compound; space group; case; theory; density of states within about 0.4 eV of the Fermi level [states/eV per atom]; energy relative to the unstrained cell [meV/atom]; mean in-plane stress, positive in tension [GPa]
MoN₆W₅; P3m1; -2% (0001) biaxial strain; DFT-PBEsol; 0.636; 13.96; -10.07